| Formula | Space group | Functional | Cell volume per atom [Å3/atom] |
|---|---|---|---|
| palladium nickel germanide (PdNiGe2) | P2_1/m | r2SCAN | 14.7 |